* ZrMo2SnSe8 [P2/m], pressurized to 1 GPa: r2SCAN+rVV10 distance from molybdenum to the furthest atom in its first coordination sphere 2.590 Å, relative change in volume ΔV/V_0 -2.589 %
* SrCu2Ga2 [P4/nmm]: DFT (r2SCAN) E_f -0.31 eV/atom
* C6H8N2 [P21/c]: DFT (LDA) hole effective mass m_h* harmonically averaged over directions 1.672 m_0
* Co2Ag3Al3 [P4/mmm], at 2.5 GPa: DFT-PBEsol lattice constant a 3.001 Å, cell length c 12.23 Å, volumetric mass density 7.878 g/cm³, mean nearest-neighbor separation 2.529 Å, shortest Al–neighbor distance in the first coordination shell 2.382 Å, distance from aluminum to the furthest atom in its first coordination sphere 3.272 Å
* Pd4Cu3Sn2 [C2/m], +2% biaxial strain in the (100) plane, other dimensions held: DFT (r2SCAN) density of states within about 0.2 eV of the Fermi energy 0.281 states/eV per atom, direction-averaged in-plane stress σ_ip (positive for tension) 6.168 GPa
* ReNi4 [I4/m]: DFT-PBEsol C33 381.8 GPa, C44 181.5 GPa, Poisson's ratio (Hill) 0.298, polycrystalline longitudinal sound velocity 5.955 km/s, polycrystalline transverse sound velocity 3.195 km/s, Debye temperature Θ_D from the average sound velocity 476.5 K
* CaYCu2Sn2 [P-3m1]: rev-vdW-DF2 V/N 22.8 Å³ per atom
* Ta2Ru [P-3m1]: DFT (r2SCAN) E_f -0.33 eV/atom
* CrF6 [R-3], -0.75% biaxial strain in the (11-20) plane: r2SCAN+rVV10 (remark: doubtful: two programs disagree under rev-vdW-DF2) cell length c 12.78 Å
* Sr2PtLi [R3m]: optB86b-vdW density of states within about 0.2 eV of the Fermi energy 0.657 states/eV per atom
* ScFe2Ga4 [I4/mmm], pressurized to 8 GPa: SCAN+rVV10 total magnetic moment per atom 0.61 μ_B/atom
* Mn3Sn [Fm-3m], -4.5% uniaxial strain along [001], other dimensions held: PET-OMat-S (machine-learned potential) (remark: not the ground state) strain energy 15.79 meV/atom, tension-positive uniaxial stress -8.882 GPa
* PbFCl-type NdSF: HLE17 largest single-site spin moment (m_max) 2.944 μB
* TiCu2Al4 [R-3m], on the lattice of TiPt2Al4: PBEsol+DMFT largest screened d-shell local moment in the paramagnetic phase 0.250 μB, largest unscreened (instantaneous) d-shell local moment 1.723 μB, m*/m_band 1.162
* LaLuH2O2S2 [Pm]: DFT-PBEsol E_f -2.08 eV/atom
* ZrP2O6H2 [P-3m1], (0001) biaxial strain, ε = +0.8%: HSE06+D3 calculated band gap 6.05 eV